{"formula": "Co1 Ge2 Zr1", "sg": "P4/nmm, tetragonal", "xc": "DFT (PBEsol)", "density of states within about 0.2 eV of the Fermi level [states/eV per atom]": 0.556}
{"formula": "ordered KGaS1.5Se0.5", "sg": "R3m, rhombohedral", "case": "at the lattice parameters of Tl2Ga2S3Se", "xc": "rev-vdW-DF2", "density of states within about 0.2 eV of the Fermi level [states/eV per atom]": 1.000}